formula  space group  system  theory  result
Hf4 N3  R3m  H at the N position (HN) (site 2 of 3), 8.33% H  DFT-PBEsol  unit cell dimension a 3.166 Å; lattice parameter c 31.23 Å; mean dopant-site bond length (CN = 6) 2.279 Å; change in cell volume per atom -0.074 %
VMoO5  P4/n  Gd substituting for Mo, 1 in 4  DFT-PBEsol  unit cell dimension a 6.657 Å; lattice parameter c 4.351 Å; mean dopant-site bond length (CN = 4) 2.151 Å; change in cell volume per atom 0.528 %
C6 Ge2 Si5 Sn3  R3m  N at the C position (NC) (site 3 of 6), 5.56% N  r2SCAN+rVV10  unit cell dimension a 3.277 Å; lattice parameter c 77.25 Å; mean dopant-site bond length (CN = 4) 2.140 Å; change in cell volume per atom 0.148 %
Cu1 S1 Tl1  P4/nmm  N at the S position (NS), 1 in 8  r2SCAN+rVV10  unit cell dimension a 3.786 Å; lattice parameter c 8.569 Å; mean dopant-site bond length (CN = 4) 1.931 Å; change in cell volume per atom -0.007 %
Ba6SSe5  C2/m  -  DFT-r2SCAN  unit cell dimension a 8.096 Å; lattice parameter b 14.02 Å; lattice parameter c 8.097 Å
Co1 H6 K2 Mg1  P-3  -  DFT-r2SCAN  unit cell dimension a 5.765 Å; lattice parameter c 4.819 Å
Cd3 Mg3 Se5 Te1  P3m1  P at the Se position (PSe) (site 5 of 5), 1 in 20  DFT-r2SCAN  unit cell dimension a 4.326 Å; lattice parameter c 21.10 Å; mean dopant-site bond length (CN = 4) 2.512 Å; change in cell volume per atom -0.304 %
Al2 As1 Sb1  Pm  -  DFT-r2SCAN  unit cell dimension a 7.260 Å; lattice parameter b 4.195 Å; lattice parameter c 10.28 Å
Pb2CdSe3  Immm  -  DFT-r2SCAN  unit cell dimension a 4.215 Å; lattice parameter b 6.106 Å; lattice parameter c 12.73 Å; D_calc 7.739 g cm⁻³; mean nearest-neighbor separation 2.918 Å; average distance between Se and its 6 nearest neighbours 3.015 Å
La1 Mg1 Pd1 Si2  I-4m2  As at the Si position (AsSi), 1 in 10  DFT-r2SCAN  unit cell dimension a 4.233 Å; lattice parameter c 10.85 Å; mean dopant-site bond length (CN = 5) 2.659 Å; change in cell volume per atom 0.517 %
ZrS3 (zirconium trisulfide)  P21/m  Li at the S position (LiS) (site 1 of 3), 1 in 24  r2SCAN+D3(BJ)  unit cell dimension a 5.041 Å; lattice parameter b 3.630 Å; lattice parameter c 9.138 Å; mean shortest interatomic distance from the doping site 2.397 Å; change in cell volume per atom -0.620 %
Al1 As3 B1 Ga1  Imm2  -  DFT-r2SCAN  unit cell dimension a 3.768 Å; lattice parameter b 3.784 Å; lattice parameter c 16.51 Å; D_calc 4.688 g cm⁻³; mean nearest-neighbor separation 2.302 Å; shortest interatomic distance d_min 2.198 Å
Ag2 Bi1 Br6 Na1  R3  -  DFT-r2SCAN  unit cell dimension a 7.269 Å; lattice parameter c 19.79 Å
Pd1 Sc1 Y1  Pnma  Au at the Pd position (AuPd), 1 in 8  DFT-r2SCAN  unit cell dimension a 6.966 Å; lattice parameter b 4.713 Å; lattice parameter c 8.410 Å; mean dopant-site bond length (CN = 9) 3.030 Å; change in cell volume per atom 0.503 %
kesterite CZTSe  -  Zr at the Sn position (ZrSn), 1 in 5  DFT-r2SCAN  unit cell dimension a 5.696 Å; lattice parameter c 11.39 Å; mean dopant-site bond length (CN = 4) 2.561 Å; change in cell volume per atom -0.012 %
CdSe (cadmium selenide)  Fm-3m  Mn at the Cd position (MnCd), 1 in 16  DFT-PBEsol  unit cell dimension a 5.621 Å; mean dopant-site bond length (CN = 6) 2.680 Å; change in cell volume per atom -1.052 %
YZn6Ga2  P4/mmm  La substituting for Y, 1 in 4  DFT-r2SCAN  unit cell dimension a 4.082 Å; lattice parameter c 8.904 Å; mean dopant-site bond length (CN = 16) 3.286 Å; change in cell volume per atom 1.295 %
Al1 Cu2 Ga1 S2 Se2  C2  Cl at the S position (ClS), 25% Cl  DFT-r2SCAN  unit cell dimension a 7.795 Å; lattice parameter b 11.00 Å; lattice parameter c 5.627 Å; mean dopant-site bond length (CN = 4) 2.659 Å; change in cell volume per atom 4.426 %
Hf3 Ni2 Si4  C2/m  -  DFT-r2SCAN  unit cell dimension a 9.563 Å; lattice parameter b 3.906 Å; lattice parameter c 7.587 Å
TaNbN  P-3m1  -  DFT-r2SCAN  unit cell dimension a 3.097 Å; lattice parameter c 9.750 Å
A15 Nb3Ir  -  Lu at the Ir position (LuIr), 12.5% Lu  DFT-r2SCAN  unit cell dimension a 5.178 Å; mean dopant-site bond length (CN = 12) 2.960 Å; change in cell volume per atom 1.686 %
Sc2Zn  I4/mmm  -  DFT-r2SCAN  unit cell dimension a 3.290 Å; lattice parameter c 11.56 Å; D_calc 4.119 g cm⁻³; mean nearest-neighbor separation 2.869 Å; shortest interatomic distance d_min 2.869 Å
chalcopyrite copper indium sulfide  I-42d  Ti at the Cu position (TiCu), 25% Ti  DFT-r2SCAN  unit cell dimension a 5.628 Å; lattice parameter c 11.29 Å; mean dopant-site bond length (CN = 4) 2.428 Å; change in cell volume per atom 5.393 %
Ge1 Si3 Ti4  P2/m  -  DFT-r2SCAN  unit cell dimension a 4.305 Å; lattice parameter b 3.644 Å; lattice parameter c 7.576 Å